* Cs4MoWO4S4 (space group C2): LAK (remark: doubtful: it includes the strain energy of another functional's geometry) mixing energy relative to Cs2MoO2S2 and Cs2WO2S2 in the C2/c structure 0.031 meV/atom